Simulation summary

Crystal & Space group & Case & Method & Remark & Result \\
\hline
TaW2Si6 & C222 & - & r²SCAN+rVV10 & - & bulk modulus K 226 GPa \\
CsNbTeO6 & Ima2 & neutral point defect V_O & HSE06 & - & net moment change per monovacancy (ΔM_vac) 0.00 Bohr magnetons \\
Ga3O(NO2)3(NO3)4 & R3 & - & HSE06 & - & calculated bandgap 4.01 eV \\
RaBaPt & R3m & - & r²SCAN+rVV10 & - & D_calc 6.76 g/cm3; E_hull (compound itself excluded from the hull) -1 meV atom⁻¹; cohesive energy 3.97 eV/atom; DOS at E_F 0.41 per eV per atom \\
Li2Ta5Os3Ir3Al2Sn3 & C2 & (30-2) surface plane & r2SCAN & - & surface energy 2.24 J m⁻² \\
Sc3ON2 & C2/m & - & r2SCAN & - & bulk modulus K 206 GPa \\
Co21Ge2B6 & Fm-3m & (111) surface plane & r2SCAN & - & surface energy 2.17 J m⁻² \\
Cs3Cu3Sb2O8 & R-3m & point defect V_O & the study of a defect (r²SCAN, against HSE06's band edges) & - & O vacancy formation energy under O-poor conditions with the Fermi level at mid-gap -0.47 eV \\
Sc2GaSi2 & P4/mbm & - & r2SCAN & - & total magnetic moment per atom 0.00 μB per atom \\
NaMg2InTe4 & I-42m & - & r²SCAN+rVV10 & - & formation energy from the elements -0.85 eV/atom \\
Ba2PdAl2Si3S12 & I4/mcm & - & r2SCAN & - & D_calc 2.81 g/cm3; E_hull (compound itself excluded from the hull) 46 meV atom⁻¹; cohesive energy 4.48 eV/atom \\
AcCuTeS & P21/c & - & r²SCAN+rVV10 & - & D_calc 7.48 g/cm3; E_hull (compound itself excluded from the hull) -10 meV atom⁻¹; cohesive energy 4.91 eV/atom \\
La3NdSi4O5N6 & P2_13 & - & PBEsol & 4f moments left out & total magnetic moment per atom 0.00 μB per atom \\
InO(NO3) & P2_1/c & - & HSE06 & - & calculated direct gap E_g^dir 4.19 eV; calculated band-gap energy (incl. SOC) 3.90 eV \\
CsBa2AgHg2Te2Se2F2 & Cm & - & r2SCAN & - & formation energy from the elements -1.73 eV/atom \\
SrCa2SnTe4 & Pmm2 & - & r2SCAN & - & average volume per atom 34.1 Å³/atom \\